Al17O21N3 (No. 1), substitutional Zn impurity at the Al site (Zn_Al) / the study of a defect (r²SCAN, against HSE06's band edges) / defect formation energy at mid-gap under the most favorable growth conditions 0.94 eV
PrNiSn2 (Cmcm), (110) surface, no spin / r2SCAN / surface formation energy 0.94 J m⁻²
ordered MnGa0.5Al0.5 (No. 47) / r2SCAN / density 6.13 g/cm^3 / E_compound − E_competing phases -2 meV per atom / cohesive energy 3.51 eV/atom / DOS at EF 0.33 per eV per atom
Zr3SnO7 (No. 4) / HSE06 / computed band gap 3.89 eV
CoIn7Ga8Al16O48 (No. 5) / r2SCAN / compression modulus 122 GPa
TiCuIn (No. 63) / r2SCAN / enthalpy of formation -0.17 eV/atom
Ba8Nb7O24 (No. 156) / r2SCAN (remark: with most of the surface rearranged) / particle elongation (Gibbs–Wulff construction) 1 / Wulff shape flatness 1.71 / percentage area of the main crystallographic form in the equilibrium habit 47 % / ⟨γ⟩_Wulff 0.763 J m⁻² / formation energy ΔEf for a 5 nm crystallite -3.044 eV/atom / Wulff shape sphericity Ψ 0.84
Na2MgBr4 (No. 55), (121) surface / r²SCAN+rVV10 / surface formation energy 0.33 J m⁻²